DFT results

MnFeO3 (space group P-1) by r2SCAN+U => largest atomic moment 3.88 μB, magnetisation 0.23 T, lead of parallel spins over the best other order -147 meV per magnetic atom
BaCdTe2 (space group C2/c), temperature: 300 by Boltzmann equation in PET-MAD, on a structure that the potential relaxed and DFT didn't => share of the lattice thermal conductivity that is tunnelling between modes at 300 K by the Boltzmann equation in a learned potential 48.96 %, share of the heat-carrying phonons' scattering that is by four-phonon collisions at 300 K by the Boltzmann equation in a learned potential 11.5 %, free path beyond which half of the heat is carried at 300 K by the Boltzmann equation in a learned potential 7.5 nm, lattice thermal conductivity along a at 300 K by the Boltzmann equation in a learned potential 0.33 W/(m K), lattice thermal conductivity along b at 300 K by the Boltzmann equation in a learned potential 0.32 W/(m K), lattice thermal conductivity along c at 300 K by the Boltzmann equation in a learned potential 0.39 W/(m K)